Task: estimate the r2SCAN+rVV10 result for Se2O2F2 in C2.
Answer: mean Bader charge (Se) 1.66 e, mean Bader charge (O) -1.02 e and mean Bader charge (F) -0.64 e

Q: What does r²SCAN give for MnPdCu₄ in C2/m?
A: The mean Bader charge (Mn) is 0.76 e, the mean Bader charge (Pd) is -0.54 e and the mean Bader charge (Cu) is -0.05 e.